DFT results

Crystal; Symmetry; System; Theory; Result
orthorhombic CaYSiO3N; Pnma; -; r²SCAN; bulk modulus B0 100 GPa
rhombohedral ErGeSe3; R-3; -; HSE06+D3; E_form -1.20 eV per atom
rhombohedral ScInO3; R3c; -; HSE06; E_form -2.64 eV per atom
TaNbN2; P-6; -; r²SCAN; magnetization M 0.00 Bohr magnetons per atom
TiWO4; P2/m; -; r2SCAN+U; "mass density 7.41 g/cm^3; decomposition energy (negative if stable) 13 meV/atom"
BaLa2Mn2O7; I4/mmm; -; r²SCAN; bulk modulus B0 159 GPa
Dy2Mo3O12; P-421m; -; r²SCAN; cell volume per atom 16.8 Å³ per atom
orthorhombic Ni4Pt4Cu3In4Sn4; Amm2; slab: large; r²SCAN; "r²SCAN adsorption energy of H -0.44 eV; CH3 adsorption energy (r2SCAN) 0.41 eV; E_ads(H) − E_ads(CH3) (r²SCAN) -0.85 eV"